Simulation summary

Task: estimate the PBEsol ΔSCF on r²SCAN+rVV10 geometries result for an F atom (bonded to Sn of the surface) of reacted MoF6 (split into F5Mo (on O and Sn) and F (on Sn)) on bare rutile SnO2(110) (coverage 0.78 per nm²) (remark: not checked against measurements; other products may be lower).
Answer: F 1s XPS chemical shift referenced to the F atom bonded to Mo in the free MoF6 molecule -3.52 eV

Task: estimate the r²SCAN ΔSCF on r²SCAN+rVV10 geometries result for an F atom (in F2S; bonded to S; one of 2 alike) of reacted SF4 (split into F2S (on Si) and 2 × F (on Si)) on Si(100)-(2×1) with two H atoms per dimer, one at each end (0.85 nm⁻² coverage) (remark: not checked against measurements; other products may be lower).
Answer: F 1s chemical shift referenced to gas-phase SF4, mean of 4 F bonded to S -4.65 eV, initial-state contribution to the F 1s core-level shift relative to F bonded to S in gaseous SF4, a mean over 4 such atoms -1.36 eV and final-state effect on the F 1s BE shift, referenced to F bonded to S in the gas-phase SF4 molecule (average of 4 such atoms) -3.29 eV

Task: estimate the r²SCAN ΔSCF on r²SCAN+rVV10 geometries result for an F atom (bonded to C, and to Ta of the surface) of intact adsorbed CHF3 on bare cubic TaN(100), distorted (coverage 0.65 per nm²) (remark: not checked against measurements; the thin slab distorts; the surface is metastable, as it has a lower form; the slab is probably too thin, so it may be 0.4 eV off).
Answer: F 1s BE shift (after adding the work function of the surface without adsorbates, reference: F attached to C in CHF3 vapor) -1.99 eV, F 1s BE shift, initial-state part (adsorbate-free surface WF added, reference: F bonded to C in gas-phase CHF3) 0.99 eV and F 1s BE shift due to final-state effects, referenced to F bound to C in CHF3 vapor (WF of the adsorbate-free surface added to the BE) -2.98 eV

Q: What does r²SCAN ΔSCF on r²SCAN+rVV10 geometries give for an F atom (bonded to W, and to Hf of the surface; one of 3 alike) of intact adsorbed WF6 on F-terminated amorphous HfO2 (6.7 F nm⁻²) (0.84 nm⁻² coverage) (remark: not checked against measurements; one small patch, and a learned potential made the glass; the surface is metastable, as it has a lower form; a bond of the surface opens)?
A: The F 1s XPS chemical shift referenced to the F atom bonded to W in the free WF6 molecule is -2.49 eV, the initial-state component of the F 1s binding energy shift with respect to F bound to W in gaseous WF6 is -1.24 eV and the F 1s BE shift due to final-state effects, referenced to F bound to W in WF6 vapor is -1.25 eV.

Task: estimate the HSE06 ΔSCF on r²SCAN+rVV10 geometries result for an F atom (in C4F3; bonded to C; F-C 1.36 Å; one of 2 alike) of reacted hexafluorobutadiene (split into 3 × F (on La) and C4F3 (on La and O)) on bare h-La2O3(0001) (0.83 nm⁻² coverage) (remark: not checked against measurements; other products may be lower; a little less sure, as it converged slowly).
Answer: core-level F 1s binding-energy shift (relative to F bonded to C in gaseous C4F6, a weighted mean over 6 such atoms) -2.79 eV

Task: estimate the r²SCAN ΔSCF on r²SCAN+rVV10 geometries result for an F atom (in F5Mo; bonded to Mo) of the adsorbed product of the step MoF6 → MoF5* + F* on bare Cu(111) surface (1.14 nm⁻² coverage) (remark: not checked against measurements; may be in another magnetic state; the product may have lower forms).
Answer: F 1s BE shift (after adding the work function of the surface without adsorbates, reference: F attached to Mo in MoF6 vapor) -5.43 eV, F 1s BE shift, initial-state part (adsorbate-free surface WF added, reference: F bonded to Mo in gas-phase MoF6) -1.48 eV and F 1s BE shift due to final-state effects, referenced to F bound to Mo in MoF6 vapor (WF of the adsorbate-free surface added to the BE) -3.95 eV

Task: estimate the r²SCAN ΔSCF on r²SCAN+rVV10 geometries result for an F atom (bonded to C; F-C 1.33 Å; one of 3 alike) of intact adsorbed hexafluorobutadiene on pristine α-Al2O3(0001) (0.73 nm⁻² coverage) (remark: not checked against measurements).
Answer: F 1s chemical shift referenced to gas-phase C4F6, mean of 3 F bonded to C -2.12 eV, initial-state contribution to the F 1s core-level shift relative to F bonded to C in gaseous C4F6, a mean over 3 such atoms -1.15 eV and final-state effect on the F 1s BE shift, referenced to F bonded to C in the gas-phase C4F6 molecule (average of 3 such atoms) -0.97 eV

Task: estimate the HSE06 ΔSCF on r²SCAN geometries result for aluminum at the silicon position paired with a fluorine interstitial in 4H-SiC in P63mc (4H polytype, charge 0, on the Si site with 4 C at 1.88 to 1.89 Å, atom: F with 1 C at 1.46 Å and 1 Al at 1.72 Å, part of the defect) (remark: such values missed their lab check, which had only other elements).
Answer: F 1s core-level binding energy shift relative to substitutional F on the C site in charge state +1 -0.41 eV

Task: estimate the HSE06 ΔSCF on r²SCAN geometries result for sodium at the calcium position paired with a fluorine interstitial in CaF2 in Fm-3m (charge 0, atom: F with 3 Ca at 2.30 to 2.32 Å, 1 Na at 2.50 Å and 1 F at 2.89 Å, 2.5 Å from the defect) (remark: such values missed their lab check, which had only other elements).
Answer: ΔE_B(F 1s) relative to the perfect crystal -0.40 eV

Task: estimate the RPBE ΔSCF on r²SCAN+rVV10 geometries result for an F atom (in F5W; bonded to W, and to Co of the surface; F-W 2.01 Å, F-surface Co 2.09 Å; one of 2 alike) of the adsorbed product of the step WF6 → WF5* + F* on bare Co(0001) (coverage 1.19 per nm²) (remark: not checked against measurements; the product may have lower forms).
Answer: F 1s BE shift (after adding the work function of the surface without adsorbates, reference: F attached to W in WF6 vapor) -4.51 eV

Q: What does PBEsol ΔSCF on r²SCAN+rVV10 geometries give for an F atom (bonded to Ti of the surface; one of 2 alike) of the adsorbed product of the step WF5* → WF4* + F* (earlier: WF6 dissociates at its bond to F) on bare TiN(100) (coverage 0.86 per nm²) (remark: not checked against measurements; the product may have lower forms)?
A: The F 1s BE shift (after adding the work function of the surface without adsorbates, reference: F attached to W in WF6 vapor) is -6.51 eV.

Task: estimate the PBEsol ΔSCF on r²SCAN+rVV10 geometries result for an F atom (in F5W; bonded to W) of the adsorbed product of the step O-H* + WF6 → O-WF5* + HF on OH- and H-passivated Ge(100)-2×1 (one of each per dimer, OH lining one side of the row and H the other) (0.78 nm⁻² coverage) (remark: not checked against measurements; the product may have lower forms; less sure, as electrons probably drifted into a level that the hole pulls down).
Answer: F 1s XPS chemical shift referenced to the F atom bonded to W in the free WF6 molecule -3.81 eV

Task: estimate the HSE06 ΔSCF on r²SCAN+rVV10 geometries result for an F atom (in C5HF6O2, which has no bond to the surface; bonded to C; one of 6 alike) of reacted hexafluoroacetylacetone (enol) (split into C5HF6O2 (with no bond to the surface) and H (on N)) on amorphous Si3N4 with 4.3 NH2 and 4.3 NH per nm² (coverage 0.86 per nm²) (remark: not checked against measurements; one small patch, and a learned potential made the glass; the surface is metastable, as it has a lower form; other products may be lower).
Answer: core-level F 1s binding-energy shift relative to F bonded to C in gaseous Hhfac, a mean over 6 such atoms -2.36 eV

Task: estimate the r²SCAN ΔSCF on r²SCAN+rVV10 geometries result for an F atom (bonded to Al of the surface) of reacted hexafluoroacetylacetone (enol) (split into C5H2F5O2 (on Al and N) and F (on Al)) on bare AlN (10-10) substrate (1.08 nm⁻² coverage) (remark: not checked against measurements; other products may be lower).
Answer: core-level F 1s binding-energy shift (relative to F bonded to C in gaseous Hhfac, F-C 1.35 Å) -5.70 eV, initial-state part of the F 1s shift (relative to F bonded to C in gaseous Hhfac, F-C 1.35 Å) -4.26 eV and final-state (screening) part of the F 1s shift (relative to F bonded to C in gaseous Hhfac, F-C 1.35 Å) -1.44 eV

Task: estimate the r²SCAN ΔSCF on r²SCAN+rVV10 geometries result for an F atom (bonded to Cl, and to Zr of the surface; one of 2 alike) of intact adsorbed ClF3 on clean m-ZrO2(-111) (0.75 nm⁻² coverage) (remark: not checked against measurements; at best metastable, as a reacted form is lower; less sure, as electrons probably drifted into a level that the hole pulls down).
Answer: F 1s chemical shift referenced to F bonded to Cl in gas-phase ClF3 (F–Cl 1.71 Å) -2.57 eV and final-state (screening) part of the F 1s shift (relative to F bonded to Cl in gaseous ClF3, F-Cl 1.71 Å) -2.31 eV

Task: estimate the RPBE ΔSCF on r²SCAN+rVV10 geometries result for an F atom (bonded to C; one of 3 alike) of intact adsorbed CF3 on clean NiSi(010) (Pnma setting, b the shortest axis) (0.89 nm⁻² coverage) (remark: not checked against measurements; the thin slab distorts; the surface is metastable, as it has a lower form; at best metastable, as a reacted form is lower).
Answer: F 1s BE shift (after adding the work function of the surface without adsorbates, reference: F attached to H in HF vapor) -3.16 eV

Task: estimate the HSE06 ΔSCF on r²SCAN+rVV10 geometries result for an F atom (in a molecule with no bond to the surface; bonded to Cl) of intact adsorbed ClF3 on amorphous InGaZnO4 with 6.9 OH per nm² (coverage 0.86 per nm²) (remark: not checked against measurements; one small patch, and a learned potential made the glass; the surface is metastable, as it has a lower form; at best metastable, as a reacted form is lower; less sure, as electrons probably drifted into a level that the hole pulls down).
Answer: ΔBE(F 1s) vs. F bonded to Cl at 1.71 Å in ClF3(g) -2.39 eV

Task: estimate the PBEsol ΔSCF on r²SCAN+rVV10 geometries result for an F atom (bonded to Ti, and to Ru of the surface; F-Ti 1.91 Å, F-surface Ru 2.13 Å) of intact adsorbed TiF4 on bare Ru(0001) surface (0.99 nm⁻² coverage) (remark: not checked against measurements).
Answer: F 1s BE shift (after adding the work function of the surface without adsorbates, reference: F attached to Ti in TiF4 vapor) -3.49 eV

Task: estimate the PBEsol ΔSCF on r²SCAN geometries result for fluorine at the oxygen position paired with magnesium at the scandium position in cubic Sc2O3 in Ia-3 (charge 0, on the Sc site with 6 O at 2.12 Å, atom: F with 3 Sc at 2.17 to 2.28 Å, 1 Mg at 2.20 Å and 5 O at 2.68 to 2.76 Å, part of the defect) (remark: such values missed their lab check, which had only other elements).
Answer: F 1s core-level binding energy shift relative to substitutional F on the O site in charge state +1 -0.42 eV

Task: estimate the PBEsol ΔSCF on r²SCAN+rVV10 geometries result for an F atom (in C4F6; bonded to C; F-C 1.34 Å; one of 3 alike) of reacted hexafluorobutadiene (rearranged) on bare (101) surface of anatase TiO2 (0.86 nm⁻² coverage) (remark: not checked against measurements; other products may be lower).
Answer: F 1s chemical shift referenced to F bonded to C in gas-phase C4F6 (F–C 1.31 Å) -1.36 eV

Task: estimate the r²SCAN ΔSCF result for fluorine at the oxygen position paired with a hafnium vacancy in hafnon (HfSiO4) (charge -3, atom: F with 1 Si at 1.62 Å and 1 Hf at 2.40 Å, part of the defect) (remark: such values missed their lab check, which had only other elements).
Answer: F 1s core-level binding energy shift relative to substitutional F on the O site in charge state +1 -2.21 eV, initial-state F 1s binding-energy shift with respect to the F_O defect with charge +1 -2.31 eV and final-state component of the F 1s CLS (vs. F_O with q = +1) 0.10 eV

Q: What does PBEsol ΔSCF on r²SCAN+rVV10 geometries give for an F atom (in C5HF6O2; bonded to C; F-C 1.35 Å; one of 3 alike) of reacted hexafluoroacetylacetone (enol) (split into C5HF6O2 (on Ga and O) and H (on O)) on bare β-Ga2O3(010) (coverage 0.73 per nm²) (remark: not checked against measurements; the surface is metastable, as it has a lower form; other products may be lower)?
A: The core-level F 1s binding-energy shift (relative to F bonded to C in gaseous Hhfac, F-C 1.35 Å) is -1.11 eV.

Q: What does r²SCAN ΔSCF give for fluorine at the oxygen position paired with tantalum at the hafnium position in ZrHfO4 in Pc (polar orthorhombic phase, Hf and Zr in alternate (001) planes, charge -2, on the O site with 2 Hf at 2.13 to 2.25 Å and 2 Zr at 2.13 to 2.26 Å, atom: F with 2 Zr at 2.15 to 2.35 Å, 1 Hf at 2.18 Å and 6 O at 2.46 to 2.78 Å, part of the defect) (remark: such values missed their lab check, which had only other elements)?
A: The F 1s core-level binding energy shift relative to substitutional F on the O site in charge state +1 is -0.70 eV, the initial-state F 1s binding-energy shift with respect to the F_O defect with charge +1 is -0.67 eV and the final-state component of the F 1s CLS (vs. F_O with q = +1) is -0.03 eV.

Task: estimate the PBEsol ΔSCF on r²SCAN+rVV10 geometries result for an F atom (bonded to Si of the surface; one of 2 alike) of reacted SF6 (split into F3S (on Ge), F (on Ge) and 2 × F (on Si)) on p(2×2) asymmetric-dimer phase of clean Si0.5Ge0.5(100) (0.82 nm⁻² coverage) (remark: not checked against measurements; one random arrangement of the alloy; other products may be lower).
Answer: F 1s XPS chemical shift referenced to the F atom bonded to S in the free SF6 molecule -4.57 eV

Q: What does r²SCAN ΔSCF on r²SCAN+rVV10 geometries give for an F atom (bonded to C; F-C 1.36 Å; one of 2 alike) of intact adsorbed hexafluorobutadiene on bare GaN (10-10) substrate (1.01 nm⁻² coverage) (remark: not checked against measurements)?
A: The F 1s chemical shift referenced to F bonded to C in gas-phase C4F6 (F–C 1.35 Å) is -3.08 eV, the initial-state part of the F 1s shift (relative to F bonded to C in gaseous C4F6, F-C 1.35 Å) is -1.54 eV and the final-state (screening) part of the F 1s shift (relative to F bonded to C in gaseous C4F6, F-C 1.35 Å) is -1.54 eV.

Task: estimate the RPBE ΔSCF on r²SCAN+rVV10 geometries result for an F atom (in FN; bonded to N) of reacted NF3 (split into FN (on Pt) and 2 × F (on Pt)) on bare Pt(111) surface (0.94 nm⁻² coverage) (remark: not checked against measurements; other products may be lower).
Answer: F 1s BE shift (after adding the work function of the surface without adsorbates, reference: F attached to N in NF3 vapor) -4.20 eV

Q: What does all-electron r²SCAN ΔSCF on r²SCAN+rVV10 geometries give for an F atom (bonded to Xe; one of 2 alike) of gaseous xenon difluoride (XeF2) (free gas-phase molecule) (remark: its lab check passed, but lacked some of these elements)?
A: The F 1s XPS chemical shift referenced to the F atom bonded to H in the free HF molecule is -2.96 eV.

Task: estimate the r²SCAN ΔSCF on r²SCAN+rVV10 geometries result for an F atom (bonded to As of the surface) of reacted SF6 (split into F3S (with no bond to the surface), F (on In), F (on As) and F (on Ga)) on bare In0.5Ga0.5As (110) substrate (0.69 nm⁻² coverage) (remark: not checked against measurements; the alloy is an ordered stand-in; other products may be lower).
Answer: F 1s XPS chemical shift referenced to the F atom bonded to S in the free SF6 molecule -5.58 eV, initial-state component of the F 1s binding energy shift with respect to F bound to S in gaseous SF6 -2.17 eV and F 1s BE shift due to final-state effects, referenced to F bound to S in SF6 vapor -3.41 eV

Q: What does PBEsol ΔSCF on r²SCAN+rVV10 geometries give for an F atom (in F5Mo; bonded to Mo, and to In of the surface; F-Mo 1.95 Å, F-surface In 2.23 Å) of reacted MoF6 (split into F5MoO (with O from the slab, on In) and F (on In)) on fluorinated (111) surface of cubic bixbyite In2O3 with 3.4 bridging F atoms per nm² (0.56 nm⁻² coverage) (remark: not checked against measurements; other products may be lower)?
A: The F 1s XPS chemical shift referenced to the F atom bonded to Mo in the free MoF6 molecule is -1.91 eV.

Q: What does r²SCAN ΔSCF on r²SCAN+rVV10 geometries give for an F atom (bonded to Ir of the surface) of reacted SF4 (split into F3S (on Ir) and F (on Ir)) on bare Ir(111) surface (0.98 nm⁻² coverage) (remark: not checked against measurements; other products may be lower)?
A: The ΔE_B(F 1s) + Φ(adsorbate-free surface), relative to the average over 4 F bonded to S in gaseous SF4 is -6.69 eV, the initial-state part of the F 1s shift (relative to F bonded to S in gaseous SF4, a mean over 4 such atoms, after adding the adsorbate-free surface's work function) is -2.67 eV and the final-state (screening) part of the F 1s shift (relative to F bonded to S in gaseous SF4, a mean over 4 such atoms, after adding the adsorbate-free surface's work function) is -4.02 eV.

Task: estimate the r²SCAN ΔSCF on r²SCAN+rVV10 geometries result for an F atom (in F6Mo; bonded to Mo, and to Zn of the surface; one of 3 alike) of reacted MoF6 (turned into F6MoO (with O from the slab, on Zn)) on wurtzite ZnO(10-10) hydroxylated to 3.0 terminal and 3.0 bridging OH plus 3.0 adsorbed H2O per nm² (0.75 nm⁻² coverage) (remark: not checked against measurements; other products may be lower).
Answer: F 1s XPS chemical shift referenced to the F atom bonded to Mo in the free MoF6 molecule -4.15 eV, initial-state component of the F 1s binding energy shift with respect to F bound to Mo in gaseous MoF6 -3.06 eV and F 1s BE shift due to final-state effects, referenced to F bound to Mo in MoF6 vapor -1.09 eV

Task: estimate the CCSD(T) with a fixed core hole on r²SCAN+rVV10 geometries result for an F atom (bonded to N) of gaseous nitrosyl fluoride (FNO) (free gas-phase molecule).
Answer: F 1s XPS chemical shift referenced to the F atom bonded to H in the free HF molecule -2.86 eV